Computed values

Rh7Pt (Fm-3m) by HSE06 => computed band gap 0.00 eV
MnRhF6 (R-3), cell parameters taken from CoRhF6 by PBEsol+DMFT => computed band gap 1.68 eV
Fr2CsK3Cl6 (C2/m), on the lattice of Fr2CsK3Br6 by HSE06 => computed band gap 5.59 eV
GaAl2As3 (C2221), on the lattice of GaAl2P3 by GW (G0W0@r²SCAN) => computed band gap 1.88 eV